DFT results

According to HSE06, a neutral P-on-Si antisite defect (site 1 of 2) in tetragonal PdSi3P4 (I-42m) (vs. pure elements, 32 atoms/cell) (remark: doubtful: it includes the strain energy of another functional's geometry) has a formation energy of 1.78 eV.
According to r2SCAN+SOC, Y substituting for Ca in Ca2CuO3 (Immm) (25% Y) has a density of states within about 0.4 eV of the Fermi level of 0.231 states/eV per atom.
At the HSEsol level, W2Rh3Zn (P4/mmm) shows a theoretical band gap of 0.00 eV.
According to PBEsol, the (10-10) surface of WB4 (P63/mmc) (7.6 Å film) has a density of states within about 0.2 eV of the Fermi level of 0.267 states/eV per atom.
At the r2SCAN level, a neutral Ba vacancy in Ba2GaNbO6 (P4/mmm) (30-atom cell) shows a net spin moment of the cell of 2 μB and a largest spin moment on one atom of 0.336 μB.
According to r2SCAN, Hf3TiGa2Si4 (Cm) has a formation energy of -0.57 eV/atom.
According to MS-PBEl, monoclinic SnZnS2 (Cm) (remark: doubtful) has a hole mass (harmonic mean over directions) of 0.501 m_e.
According to PBEsol, the (11-20) surface of Mg8LaSb6 (R-3) (8.1 Å film) has an ionization energy of 4.05 eV.
At the r2SCAN level, the (110) surface of monoclinic Nb2Ti3C5 (C2/m) (d_slab = 8.7 Å) shows a surface energy of 3.67 J/m2.
At the r2SCAN level, the neutral In vacancy (next to 1 Au, 3 Pd and 6 Sn) in trigonal PdAu3In3Sn3 (P3m1) (30-atom simulation cell) (remark: doubtful) shows a density of states within about 0.4 eV of the Fermi level of 0.365 states/eV per atom.
At the TM level, a neutral C vacancy (next to 3 Ge and 1 Si) in GeSi7C2 (R3m) (30-atom cell) shows a density of states within about 0.4 eV of the Fermi level of 0.174 states/eV per atom.
According to r2SCAN, orthorhombic Y5Si3 (Fmmm) has a density of states within about 0.4 eV of the Fermi level of 1.003 states/eV per atom.
According to PBEsol, the neutral As vacancy (site 1 of 4) in rhombohedral InAl5As6 (R3) (24-atom simulation cell) (remark: doubtful) has a net spin moment of the cell of 0.349 μB and a largest spin moment on one atom of 0.019 μB.
At the r2SCAN level, the (001) surface of tetragonal CrPd4 (I4/m) (d_slab = 7.7 Å) (remark: not the ground state) shows a work function of 4.77 eV.
According to optB88-vdW, the neutral W vacancy in hexagonal TiW2NbSe8 (P-6m2) (36-atom simulation cell) has a density of states within about 0.4 eV of the Fermi level of 0.570 states/eV per atom.
According to LDA, a neutral Cs interstitial in Cs2PdCuCl6 (I4/mmm) (30-atom cell, from the pure elements) (remark: doubtful: it includes the strain energy of another functional's geometry) has a formation energy of -1.42 eV.